Calculated properties

## monoclinic HgSnAs [C2, monoclinic]
OFR2 results
energy of formation: 0.1 eV/atom

## tetragonal Lu<sub>4</sub>SiSe<sub>3</sub> [I4/mmm, tetragonal]
LDA results
remark: doubtful: it includes the strain energy of another functional's geometry
energy of formation: -1.5 eV/atom

## tetragonal Rh<sub>5</sub>GaP [P4/mmm, tetragonal]
PBEsol results
energy of formation: -0.4 eV/atom

## cubic MgPd<sub>2</sub>Ag [Fm-3m, cubic]
MS1 results
energy of formation: -0.4 eV/atom

## cubic Ba<sub>2</sub>SrIrO<sub>6</sub> [Fm-3m, cubic]
HSE06 results
remark: doubtful: it includes the strain energy of another functional's geometry
energy of formation: -2.1 eV/atom

## hexagonal YScCS [P6<sub>3</sub>mc, hexagonal]
PBEsol results
energy of formation: -1.3 eV/atom

## Ba2Pd3As3 [Immm]
vdW-DF3-opt1 results
remark: doubtful: it includes the strain energy of another functional's geometry
energy of formation: -0.9 eV/atom

## cubic TiS<sub>2</sub>
LAK results
remark: doubtful: it includes the strain energy of another functional's geometry
energy of formation: -1.5 eV/atom
experiment: TiS2 (hexagonal, P-3m1): formation enthalpy -407.1 kJ/mol, or -1.406 eV/atom (298 K)

## orthorhombic Ba<sub>2</sub>ZnSbBi [Cmc2<sub>1</sub>, orthorhombic]
WC results
remark: doubtful: it includes the strain energy of another functional's geometry
energy of formation: -0.8 eV/atom

## PbSn2ZnTe4 [P4mm]
MS-B86bl results
remark: doubtful: it includes the strain energy of another functional's geometry
energy of formation: -0.2 eV/atom

## rhombohedral In<sub>5</sub>Ga<sub>2</sub>P<sub>6</sub>As [R3m, rhombohedral]
HSE06 results
remark: doubtful: it includes the strain energy of another functional's geometry
energy of formation: -0.3 eV/atom

## tetragonal ZnAl<sub>2</sub>GeN<sub>4</sub> [I-42m, tetragonal]
r²SCAN results
energy of formation: -1.0 eV/atom

## cubic Mg<sub>2</sub>In<sub>6</sub>N [Fm-3m, cubic]
HSE06 results
energy of formation: 0.2 eV/atom

## orthorhombic MgZnLa<sub>2</sub>Sn<sub>2</sub> [Immm, orthorhombic]
PBEsol results
energy of formation: -0.6 eV/atom

## rhombohedral Ga<sub>2</sub>AlB<sub>2</sub>As<sub>5</sub> [R3m, rhombohedral], 10% unlike-species pairs, R3m ordering
r²SCAN results
energy of formation: -0.1 eV/atom

## cubic La<sub>2</sub>Au<sub>6</sub>In [Fm-3m, cubic]
LDA results
remark: doubtful: it includes the strain energy of another functional's geometry
energy of formation: -0.5 eV/atom

## Si3Se4 [C2/m]
PBEsol results
energy of formation: -0.1 eV/atom

## rhombohedral CsBrF<sub>6</sub> [R-3m, rhombohedral]
r²SCAN results
energy of formation: -1.6 eV/atom

## hexagonal H<sub>4</sub>CoNBr<sub>3</sub> [P6<sub>3</sub>, hexagonal]
PBEsol results
energy of formation: -0.6 eV/atom

## Cs2InF5 [P4/mmm]
r2SCAN+D3(BJ) results
remark: doubtful: it includes the strain energy of another functional's geometry
energy of formation: -3.0 eV/atom

## monoclinic Sn<sub>3</sub>Ge<sub>5</sub>S<sub>8</sub> [Cm, monoclinic]
HSE06 results
remark: doubtful: it includes the strain energy of another functional's geometry
energy of formation: -0.2 eV/atom

## hexagonal MnAl<sub>2</sub>Ge [P6<sub>3</sub>/mmc, hexagonal]
PBEsol results
energy of formation: -0.2 eV/atom

## Pd2Au5AgHg [P-1], P-1 order with 100% unlike pairs
PBEsol results
energy of formation: -0.1 eV/atom

## tetragonal Nb<sub>2</sub>CoZn [P4/mmm, tetragonal]
PBEsol results
energy of formation: -0.1 eV/atom